First-principles data

With r2SCAN+rVV10 shifted to the HSE06 gap, we obtain for monoclinic ZnBeTe₂ (space group Cm, #8) a static refractive index n(0) of 2.68, an electronic part of the relative permittivity (ε_el) of 7.16, a refractive index at a wavelength of 589 nm of 2.87, a zero-frequency electronic birefringence Δn(0) of 0.024, a birefringence at 589 nm of 0.030 and a V_d of 12.
With r2SCAN shifted to the HSE06 gap + spin-orbit coupling, we obtain for monoclinic Pb(BF₄)₂ (space group C2/m, #12) a static refractive index n(0) of 1.52, an electronic part of the relative permittivity (ε_el) of 2.32, a refractive index at a wavelength of 589 nm of 1.54, a zero-frequency electronic birefringence Δn(0) of 0.013, a birefringence at 589 nm of 0.013 and a V_d of 66.